Calculated properties

Within rev-vdW-DF2, the band of the Si-H stretch of SiH bonded to three Si (one mode per cell) at the reacting site after the step SiH2* → SiH* + H* (bridging neighbouring atoms of two dimers in one row (Si and Ge)) on otherwise clean Si(001)-(2×1) surface (supercell cross-section 2.4 nm²) (remark: not checked against measurements; the product may have lower forms) is found to have an out-of-plane IR intensity per cell of 8.4 km/mol.
The band of the bend of OH bonded to Si (the higher in wavenumber of 2 such; 7 modes per cell) on α-quartz SiO2(0001) with 9.7 geminal silanols per nm² (1.4 nm² cell) was studied in rev-vdW-DF2 (remark: not checked against measurements), where its out-of-plane IR intensity per cell equals 15 km/mol.